Ni2Co3O9 [P-1, #2], gap: HSE06, wavelength: 365, period: 100, width: 30, height: 150 by r²SCAN, with independent particles => Re(ñ) of the film at 365 nm 2.48, thin-film extinction coefficient (k) at λ = 365 nm 1.98